Simulation summary

Formula  Symmetry  Case  Functional  Remark  Result  experimental value
In₇AsSb₆  I4̄m2  neutral As on the In site (site 2 of 4), relative to the pure elements, supercell of 28 atoms  PET-OMAD-S (machine-learned potential)  -  formation energy 1.09 eV  -
(001) CrRu₂ surface  C2/m  film thickness 6.0 Å  DFT (LDA)  -  calculated band gap 0.00 eV  -
Zn₂Pt₁₉Ag₁₅  Cm  middle dopant pair  DFT (r2SCAN)  doubtful: the reference from which the result counts may be unsound  interaction energy of the pair (negative for attraction) -0.173 eV  -
Sc₆Ga₂N  Fm3̄m  Cd replacing Ga, 1 out of 8  HSE12s  -  density of states within about 0.4 eV of the Fermi level 0.750 states/eV per atom  -
orthorhombic silicon(IV) selenide  -  vanadium replacing Si, 1 out of 12  rVV10  -  net spin moment of the cell 1 μB; largest spin moment on one atom 0.971 μB  -
SnBGe₁₀  P1  middle dopant pair  hybrid DFT (HSE06)  -  calculated widest gap near the Fermi level 0.482 eV; calculated gap between filled and empty levels 0.000 eV  -
Zr₅Pb₃P  P6₃/mcm  S replacing P, 1 out of 4  MS1  -  density of states within about 0.4 eV of the Fermi level 0.511 states/eV per atom  -
(110) Ti₂W surface  I4/mmm  film thickness 6.8 Å  hybrid DFT (HSE06)  -  calculated band gap 0.00 eV  -
ordered CdS₀.₁₂₅Se₀.₁₂₅Te₀.₇₅  R3m  -  DFT (r2SCAN)  -  lattice constant a 4.542 Å; lattice constant c 88.98 Å  -
AgAlO2  P63/mmc  V substituting for Al, 1 in 8  DD-RSH-CAM  doubtful  calculated widest gap near the Fermi level 3.215 eV  undoped AgAlO2 (orthorhombic β, Pna21): band gap = 2.95 eV
BaCu₃In  I4mm  -  DFT (PBEsol)  -  density of states within about 0.4 eV of the Fermi level 0.477 states/eV per atom  -
AgAuSb₂Te₂  Cm  -  DFT (PBEsol)  -  density of states within about 0.4 eV of the Fermi level 0.333 states/eV per atom; shear modulus (Hill average) 16.88 GPa; Young's modulus (Hill average) 44.81 GPa; energy of mixing from AgSbTe and AuSbTe in the C2/m structure 5.946 meV/atom; Poisson's ratio (Hill average) 0.328; longitudinal speed of sound in a polycrystal 2.793 km/s  -
Pt₅PdTe₁₂  C2/m  -  HSE06+D3(BJ)  -  calculated band gap 0.00 eV  -
ScGaAl₄N₆  P3m1  neutral Al vacancy (site 4 of 4), relative to the pure elements, supercell of 36 atoms  DFT (PBEsol)  -  formation energy 9.11 eV  -
Ta₂NbWC₃  R3m  -  vdW-DF-cx  -  density of states within about 0.2 eV of the Fermi level 0.355 states/eV per atom  -
Ca2Rh3Pt  R-3m  Sr substituting for Ca, 1 in 8  SCAN  doubtful: it includes the strain energy of another functional's geometry  substitution energy 0.59 eV  -